Simulation summary

compound	symmetry	functional	B<sub>0</sub> [GPa]
Ag<sub>4</sub>BiSn	#216	r2SCAN	78